Calculated properties

r²SCAN molecular dynamics predicts that one impact of a neutral 15 eV Ar atom on (100)-oriented Si slab with a 2×1 reconstruction and every dimer atom singly terminated by Br (θ = 0°, impact point 0.1 Å from the centre of the largest gap among the topmost atoms, trajectory 1.90 Å from Si 1.2 Å beneath the top and 0.15 Å from Si 2.5 Å beneath the top, T = 0 K) (remark: not checked against measurements; one trajectory, not a mean) has an Ar reflection angle (from the surface normal) of 4 degrees and an angle through which the reflected Ar projectile is deflected from its original direction of 176 degrees.